First-principles data

We ran r²SCAN+U on divanadyl pyrophosphate ((VO)2P2O7) (space group No. 60) (remark: without scattering by spins) and found that its mean lattice thermal conductivity with one isotope of each element at 300 K by the Boltzmann equation in r2SCAN+U is 7.23 W/(m K).
When MnAlBO4 (space group Pnma) (temperature: 300) is calculated with r²SCAN+U (remark: without scattering by spins), the mean lattice thermal conductivity with one isotope of each element at 300 K by the Boltzmann equation in r2SCAN+U is 8.46 W/(m K).
When neodymium nickel tantalum oxide (Nd3Ni2TaO9) (space group No. 14) is calculated with r²SCAN+U (remark: without scattering by spins), the mean lattice thermal conductivity with one isotope of each element at 300 K by the Boltzmann equation in r2SCAN+U is 3.22 W/(m K).